DFT results

[HSE06 hybrid DFT] IrKF6, (11-20)-oriented slab, about 8 Å thick (on the ordered crystal's own axes), with Cl for the outermost F: largest local magnetic moment (spin contribution) = 1.259 Bohr magnetons
[HSE06+SOC] hexagonal La2O3, Eu_{La} defect, 1 in 18 (remark: doubtful): computed largest spacing between adjacent energy levels near the Fermi level = 3.498 eV [observed: undoped La2O3 (P-3m1): band gap 5.4 eV]
[r2SCAN meta-GGA] GaCo2Hf [P63/mmc], neutral V_{Co} defect, 32-atom cell: spin polarization around the Fermi energy = -17.68 %, largest local magnetic moment (spin contribution) = 1.254 Bohr magnetons
[AM05] Nb7Ti [I4/mmm], (100) face, 11.5 Å film: work function = 4.1 eV
[DFT (PBEsol)] Sc2ZrCo3 [P4/mmm], (110) surface, 8.8 Å film: work function = 4.0 eV
[r2SCAN meta-GGA] Bi2Sb2Se3Te3, S_{Se} defect (3-fold site) in a sheet, 1 in 6: computed largest spacing between adjacent energy levels near the Fermi level = 0.639 eV, computed E_gap (HOMO-LUMO) = 0.639 eV
[HSE06 hybrid DFT] AgPdSrSi2 [I-4m2], (100) face, 4.3 Å film: computed electronic band gap = 0.0 eV
[rMS-RPBEl] Sc4Ru3Ga [R-3m]: N(E) within ~0.2 eV of EF = 0.494 states/eV per atom